monoclinic SnGeSe₄ (space group Pc), neutral point defect V_{Se} (site 3 of 4), 36-atom supercell / DD-r2SCANH / computed width of the largest electronic gap close to EF 2.475 eV / computed electronic gap between occupied and empty levels 2.475 eV
zirconium(II) iodide (ZrI₂), point defect S_{I} (site 1 of 2) in a sheet, 1 out of 24 / r2SCAN+D3(BJ)-ATM / computed width of the largest electronic gap close to EF 0.401 eV / computed electronic gap between occupied and empty levels 0.401 eV
triclinic In₂PSb (space group P1), neutral point defect P_{Sb} (site 2 of 2), 36-atom supercell / r2SCANh / computed width of the largest electronic gap close to EF 0.724 eV / computed electronic gap between occupied and empty levels 0.724 eV
monoclinic Al₂Ga₄InN₇ (space group Cm) / DFT-HSE06 / computed width of the largest electronic gap close to EF 2.224 eV / computed electronic gap between occupied and empty levels 2.224 eV
ScInAl2N4 (space group P3m1), C substituting for N (site 1 of 8), 1 in 32 / DFT-HSE06 / computed width of the largest electronic gap close to EF 1.264 eV / computed electronic gap between occupied and empty levels 0.000 eV
Mg3CdZn3O7 (space group Cm), neutral Zn vacancy (site 1 of 3), 28-atom cell / HISS (remark: doubtful) / computed width of the largest electronic gap close to EF 1.451 eV
AgBSe₂, point defect Al_{B} in a sheet, 1 out of 8 / DFT-r2SCAN / computed width of the largest electronic gap close to EF 1.840 eV / computed electronic gap between occupied and empty levels 1.840 eV
monoclinic copper cadmium germanium selenide (Cu₂CdGeSe₄) (space group Pc) / DFT-HSE06 (remark: doubtful) / computed width of the largest electronic gap close to EF 1.034 eV; vs experimental value: Cu2CdGeSe4 (α, stannite type, I-42m): band gap = 1.29 eV
Y2H2BrI3 (space group P3m1), neutral H vacancy (site 1 of 2), 32-atom cell / HSE06+D3(BJ) / computed width of the largest electronic gap close to EF 1.918 eV / computed electronic gap between occupied and empty levels 1.040 eV / total magnetization of the cell 1 μB / largest local magnetic moment (spin contribution) 0.168 μB
trigonal Al₅InPAs₅ (space group P3m1) / DFT-r2SCAN / computed width of the largest electronic gap close to EF 1.433 eV / computed electronic gap between occupied and empty levels 1.433 eV
triclinic Ga₃In₅Se₇S (space group P1), neutral point defect Inᵢ, 32-atom supercell / HSE06+D3(BJ) / computed width of the largest electronic gap close to EF 1.151 eV / computed electronic gap between occupied and empty levels 0.000 eV
PtHf₂Se₃Te₃, 2D slab / DFT-r2SCAN / computed width of the largest electronic gap close to EF 0.630 eV / computed electronic gap between occupied and empty levels 0.630 eV